First-principles data

Q: What does transition-state theory on r2SCAN+rVV10 give for Mo(CO)6 adsorbed on a full inhibitor layer of aniline (bound by aniline → C6H6N* + ½ H2; 4.5 per nm²) on pristine (100) surface of TiN (1.78 nm² cell, gas at 10 Pa) (remark: not checked against measurements; with estimated vibrations)?
A: The log10 of the equilibrium fractional coverage of the molecular (non-dissociated) precursor state at 250 °C, ignoring its reactions is -10.3.

Q: What does transition-state theory on r2SCAN+rVV10 give for tetrakis(dimethylamido)hafnium adsorbed on a full inhibitor layer of butyltrihydroxysilane (bound by Si(nBu)(OH)3 + OH* → SiC4H11O3* + H2O; 4.2 per nm²) on amorphous HfO2 with 6.7 OH per nm² (1.19 nm² cell, gas at 10 Pa) (remark: not checked against measurements; one patch of a glass that a learned potential made; the reference layer relaxed to a lower form; with estimated vibrations)?
A: The log10 of the equilibrium fractional coverage of the molecular (non-dissociated) precursor state at 250 °C, ignoring its reactions is -8.9.